{"compound": "Zn₄Pt₄AgCuLa₂", "space_group": "P2/m", "method": "DFT-HSE06", "electronic DOS in a window of about ±0.4 eV centered on the Fermi energy [states/eV per atom]": 0.361, "highest Gamma-point phonon wavenumber of the calculated cell [cm⁻¹]": 256.4, "mixing energy relative to LaAgPt₂Zn₂ and LaCuPt₂Zn₂ in the Cccm structure [meV/atom]": 0.805}
{"compound": "Pt₁₀WMo", "space_group": "C2/m", "method": "DFT-r2SCAN", "electronic DOS in a window of about ±0.4 eV centered on the Fermi energy [states/eV per atom]": 0.927, "highest Gamma-point phonon wavenumber of the calculated cell [cm⁻¹]": 188.1, "mixing energy relative to WPt₅ and MoPt₅ in the Cmmm structure [meV/atom]": -0.258}
{"compound": "CaMgNb2B8", "space_group": "Immm", "method": "DFT-PBEsol", "electronic DOS in a window of about ±0.4 eV centered on the Fermi energy [states/eV per atom]": 0.209, "arithmetic mean of the Voigt and Reuss shear moduli [GPa]": 183.8, "Hill-averaged Young's modulus [GPa]": 419.6, "ν_VRH": 0.141, "polycrystalline longitudinal sound velocity [km/s]": 9.643, "aggregate shear-wave velocity V_S [km/s]": 6.232}
{"compound": "In6SeS3", "space_group": "Pm", "method": "DFT-PBEsol", "electronic DOS in a window of about ±0.4 eV centered on the Fermi energy [states/eV per atom]": 0.235, "highest Gamma-point phonon wavenumber of the calculated cell [cm⁻¹]": 212.2, "mixing energy relative to In₃Se₂ and In₃S₂ in the R3̄m structure [meV/atom]": 2.967}